Simulation summary

| formula | system | method | remark | result |
|---|---|---|---|---|
| hydroxylated α-Al₂O₃(0001) (15.3 bridging OH/nm²) | C atom (in C4H10AlO2; bonded to H, O and 2 C) of the adsorbed product of the step O-AlMe(OiPr)* + H2O2 → O-Al(OMe)(OiPr)* + H2O (earlier: AlMe2(OiPr) monomer binds at O-H and loses Me as CH4), coverage 0.73 per nm² | HSE06 ΔSCF on r2SCAN+rVV10 geometries | not checked against measurements; the product may have lower forms | core-level C 1s binding-energy shift (relative to C bonded to H, O and 2 C in gaseous AlMe2(OiPr)) -1.83 eV |
| (101) surface of α-cristobalite SiO₂ with a single-silanol density of 4.9 nm⁻² | C atom (in a molecule with no bond to the surface; bonded to 3 H and C) of intact adsorbed (1,3-cyclohexadiene)(methylcyclopentadienyl)iridium, coverage 0.61 per nm² | HSE06 ΔSCF on r2SCAN+rVV10 geometries | not checked against measurements | core-level C 1s binding-energy shift (relative to C bonded to 3 H and C in gaseous Ir(MeCp)(chd)) -0.30 eV |